First-principles data

RbSrBi (F-43m) by HSE → computed E_g (direct) 1.38 eV
Nb2Mo2O11 (C2/m) by HSE → computed E_g (direct) 2.43 eV